Computed values

compound	symmetry	case	functional	releasable P content by mass [%]
tetragonal Th2AsP2	P4/nmm	species: P, start: crystal	rev-vdW-DF2	10.3